a (10-11) grain boundary in Ru with S in hole 1 by r2SCAN (relaxing) => segregation energy per defect -1.08 eV, boundary energy -0.715 J/m², excess volume 1.03 Å, specific resistance 0.6919 fΩ m²